{"formula": "RuGe", "sg": "P6_3/mmc", "case": "relaxed from the NiAs structure type", "xc": "MACE-MPA-0 (machine-learned potential)", "remark": "doubtful: it relaxed to a cell whose proportions differ from the given one's by over 8%", "energy relative to the P213 phase [meV atom⁻¹]": 84.88}